| formula | symmetry | system | method | remark | result |
|---|---|---|---|---|---|
| clean (10-10) surface of wurtzite ZnO | - | surface O atom (bonded to 3 Zn, and to Zr of the adsorbate; 0.1 Å below the adsorbate-free surface's top heavy atom) beside the adsorbed product of the step Zr(NMe2)4 → Zr(NMe2)3* + NMe2*, θ = 0.75 nm⁻² | r²SCAN+rVV10 | the product may have lower forms | shortest bond length O-Zn 1.98 Å; longest bond length O-Zn 2.05 Å; bond length O-Zr (to the adsorbate) 2.11 Å |
| orthorhombic rhodium silicide RhSi | No. 62 | antimony on the rhodium site (SbRh), rich limits from the elemental reference phases or the onset of spontaneous vacancy formation, neglecting secondary compound phases | optB86b-vdW on r²SCAN geometries | not checked against measurements | solution energy (Rh-rich, Sb from bulk Sb) 3.90 eV; solution energy (Si-rich, Sb from bulk Sb) 2.33 eV |
| B1 PbS | - | silicon on the lead site (SiPb) | HSE06 hybrid DFT | - | distance from the Si atom to its nearest neighbour, S (charge +2) 2.13 Å; displacement of the Si atom from the lattice site (charge +2) 0.81 Å |
| gas-phase reaction BBr2OH + H2O → BBr(OH)2 + HBr | - | - | transition-state theory with Eckart tunneling on PW6B95-D3(BJ)//ωB97X-D3(BJ) | the same calculation in ωB97M-V missed its lab check on rates | log10 of the rate constant in cm³ molecule⁻¹ s⁻¹ (100 °C, high-pressure limit) -18.2; log10 of the rate constant in cm³ molecule⁻¹ s⁻¹ (200 °C, high-pressure limit) -17.3; log10 of the rate constant in cm³ molecule⁻¹ s⁻¹ (300 °C, high-pressure limit) -16.6; log10 of the rate constant in cm³ molecule⁻¹ s⁻¹ (400 °C, high-pressure limit) -16.1 |
| intermediate of the gas-phase ligand exchange Cu(iPr-amd) + Al(N(CH3)2)3 → Cu(N(CH3)2) + Al(N(CH3)2)2(iPr-amd) | - | singlet, with both the old and the new bonds; iPr-amd: N,N'-diisopropylacetamidinate | PBE0-D3(BJ)//ωB97X-D3(BJ) | not checked against measurements | enthalpy at 298 K relative to the separated reactants -253.5 kJ/mol |
| a Ge dangling bond (backed by three O) with added O near the interface of GeO2 on Ge(001) | - | 3.6 Å into the amorphous GeO2 from interface 2 | HISS | one site in one model; a lower structure may be missing; the passivant also bonds to other atoms; its rebonding leaves an atom further out short of a bond; the same calculation in HSE06 missed its lab check | transition level above valence band of Ge (+1/0) 0.39 eV; transition level above valence band of Ge (0/-1) 0.68 eV |
| reaction Al(EtCp)(CH3)* → Al(EtCp)* + CH3* on Al-terminated Ni2Al3(10-11) | - | - | harmonic transition-state theory on optB88-vdW//rev-vdW-DF2 | the same calculation in rev-vdW-DF2 missed its lab check on barriers; the barrier may be too low, as DFT didn't follow the whole path | log10 of the backward rate constant in s⁻¹ (300 °C, per site at unit coverages) 5.7 |
| Mn at the (11-24)[1-100] symmetric tilt grain boundary in hcp Ru | - | substituting for Ru 1.8 Å from the boundary plane, one solute atom per 0.65 nm² | r2SCAN meta-GGA | this method missed its lab check | segregation energy from a substitutional site in bulk Ru (negative if bound) -0.15 eV |
| cleavage of the Si–Si bond in the Si cluster model SiF3-SiH2SiH3 by aqueous OH⁻ | - | extra explicit waters: 3, etchant: 1 M, mechanism: associative | ωB97M-V/SMD//B3LYP-D4 | this method missed its lab check | Gibbs energy of the product complex relative to the separated reactants (25 °C) -177.4 kJ/mol |
| wurtzite AlN | P63mc | Sc on Al's site next to Zr on Al's site, charge -1, spin 1, about Cs symmetry, nucleus: Zr with 5 N at 2.09 to 2.71 Å, part of the defect and with the most spin | r²SCAN on HSE06 geometries | - | net spin on the atom (in its Voronoi cell) 0.826 electrons |
| substitutional Ru on the Si site 2.8 Å below the Si/Ti-terminated C54-TiSi2(131) surface | - | lattice parameters a < b < c, Ru moves off the lattice site on relaxation | rev-vdW-DF2 | - | height of Ru above the clean surface's top atoms -1.86 Å; displacement of Ru from the lattice site 1.14 Å; distance from Ru to the nearest Si 2.47 Å; distance from Ru to the nearest Ti 2.54 Å; Bader charge of Ru -0.96 e; largest displacement of a host atom 1.09 Å |
| Ni_ad on the Se-terminated surface of free-standing monolayer MoSSe (Janus 2H) | - | - | HSE06 hybrid DFT | - | most stable charge with Fermi level in mid gap 0.00 e; highest stable charge 1 e; lowest stable charge 0.00 e |
| amorphous SiO2 with 4.1 OH per nm² | - | band of the O-H stretch of OH bonded to Si (one mode per cell) at the reacting site before the step (O)2Hf(NEtMe)2* + H2O → (O)2Hf(NEtMe)(OH)* + HNEtMe (earlier: Hf(NEtMe)4 binds at O-H and loses NEtMe as HNEtMe, then the grafted group loses NEtMe as HNEtMe to another O-H), 1.5 nm² cell | r²SCAN+rVV10 | not checked against measurements; one small patch, and a learned potential made the glass | infrared intensity (per cell, field normal to the surface) 33 km/mol |
| unmodified aluminum (111) | - | ordered monolayer of the carboxylic acid C13H10O2 (R-COOH → RCOO* + ½ H2, R = biphenyl-4-yl), 2-molecule cell, 4.84 molecules/nm² | rev-vdW-DF2 | this kind of calculation missed its lab check; such tilts were far too large | mean tilt of the tails from the surface normal 7.5 degrees |
| aqueous cleavage of the Si-N bond of Si(OPO(OH)2)(OH)2-NHSiH3 (a cluster model of nitride in phosphoric acid) by F⁻ with NH4⁺ | - | associative reaction path, 1 M etchant as a preformed complex, 3 added explicit waters | r²SCAN-D4/SMD//B3LYP-D4 | this method missed its lab check; the change with temperature is unreliable; a deeper minimum may come first, from which it would be higher; ωB97M-V's Si-N barriers are far below those from measured etch rates | log10 of the Eyring rate per bond in s⁻¹ (80 °C, 1 mol/L of preassociated etchant) 7.7 |
| beta-Ga2O3 | - | complex formed by lithium on the gallium site and hafnium on the gallium site (LiGa–HfGa), charge 0, spin 1/2, on the Ga site with 6 O at a mean 2.00 Å and the Ga site with 6 O at a mean 2.00 Å, about C1 symmetry, nucleus: O with 2 Ga at 1.90 to 2.06 Å and 1 Li at 2.13 Å, with the most spin | HSE06 hybrid DFT | - | isotropic ¹⁷O hyperfine coupling a -50.6 MHz; axial ¹⁷O hyperfine coupling b (A∥ = a + 2b) -132 MHz; quadrupole coupling eQVzz/h of ¹⁷O -14.4 MHz; field-gradient asymmetry η 0.50; net spin on the atom (in its Voronoi cell) 0.895 electrons; net s spin on the atom (in its PAW sphere) 0.013 electrons |
| HCO adsorbed on Rh(211) precovered with hexafluoroacetylacetonate at 1.7 per nm² | - | 1.78 nm² cell, hfac: hexafluoroacetylacetonate | optB88-vdW//rev-vdW-DF2 | the same calculation in rev-vdW-DF2 missed its lab check on clean surfaces; the layer has a lower arrangement that the search missed; the search may have missed a lower arrangement of the layer | formation energy (against CH4(g), H2O(g) and H2(g)) 0.87 eV |
| Zr-substitutional Mn in freestanding ML 1T-ZrSe2 | - | - | r²SCAN+rVV10 | the carrier is lower when delocalised; such values missed their lab check | transition level above valence band (+2/0) -0.61 eV; transition level below conduction band (+2/0) 1.45 eV; transition level relative to the vacuum level (+2/0) -6.60 eV |
| hydroxylated monoclinic HfO2(001), with 7.6 bridging OH per nm² | - | band of the skeletal bend at Hf bonded to six O (mixed with the skeletal bend at Mo bonded to Cl and five O; Mo-O stretch of O bonded to two Hf and Mo; one mode per cell) at the reacting site after the step O-H* + MoO2Cl2 → O-MoO2Cl* + HCl, 1.1 nm² cell | r²SCAN+rVV10 | the product may have lower forms; less sure, as it couples to atoms that were held | share of the named motion in the band 17 % |
| TiN(111)/o-Hf0.5Zr0.5O2/TiN(111) capacitor | - | O atom (bonded to 2 Ti at 2.14 to 2.33 Å and 3 Zr at 2.22 to 2.37 Å; 2.4 Å from the defect's centre; 1.5 Å outside the electrode's outer plane that the polarization points towards) at a Ti vacancy (in the electrode's outer plane that the polarization points towards) in a stack | r²SCAN ΔSCF | atoms' shifts narrowly missed their lab check; one small model of the interface; atoms move off their sites; the stack's own moments are left out; the shift's zero is unsure by a few tenths of an eV | core-level O 1s binding-energy shift (relative to the mean line 3 to 5.5 Å from the metal in the orthorhombic Hf0.5Zr0.5O2 without the defect) -0.24 eV |
| amorphous form of InGaZnO4 | - | O atom (bonded to 1 In, 1 Ga and 2 Zn; 3.10 Å from the defect) at an O vacancy holding one H (charge -1; as H on metal; the missing O was bonded to 2 In, 1 Ga and 1 Zn; nearest metals In at 1.8 Å, Zn at 1.9 Å, Ga at 2.3 Å, In at 2.6 Å and Zn at 3.0 Å) | r2SCAN meta-GGA | such values missed their lab check; a learned potential made the glass; it may ionize in a larger cell; metals trap two of the electrons, and in HSE06 such forms are almost never as stable as charge +1; the sign means little, as η is near 1 | quadrupole coupling C_Q of ¹⁷O -2.16 MHz; field-gradient asymmetry η 0.99 |
| trigonal tantalum nitride Ta2N | No. 162 | sodium diffusing by the vacancy mechanism, Ta-site substitutional–vacancy pair, vacancy also on the Ta site | PBEsol on r²SCAN geometries | not checked against measurements | solute-vacancy binding energy (positive if they attract) 0.35 eV |
| a single C adatom on monolayer h-BN | - | - | HSE06+D3(BJ)//r²SCAN+rVV10 | not checked against measurements; the adatom is metastable, as it's lower once it enters or rearranges the surface | adsorption energy from the free atom (negative if bound) -1.005 eV |
| Nb/Nb(100), single adatom | - | - | r²SCAN+rVV10 | - | distance to the nearest Nb atom (at the easiest hop's saddle) 2.52 Å; height above the clean surface's outermost atom (at the easiest hop's saddle) 1.33 Å; Bader charge (at the easiest hop's saddle) -0.32 e; magnitude of its Hirshfeld spin moment (at the easiest hop's saddle) 0.00 μB |